With r2SCAN+rVV10, we obtain for TiO2 (anatase) ((001) film strained 50% of the way to the lattice of LaNiO3, space group I41/amd) (remark: not checked against measurements) a ΔE_strain relative to the unstrained structure of 1.0 meV per formula unit, an avg. in-plane stress (tensile +, compressive −) of 1.3 GPa and an ε_biaxial (positive in tension) of 0.41 %.